First-principles data

Formula	Symmetry	Method	Shear modulus [GPa]	Young's modulus [GPa]
B6IrW2	Cmcm, no. 63	DFT (r2SCAN)	252	600
AlO4W	C2/m, no. 12	r2SCAN+U	153	385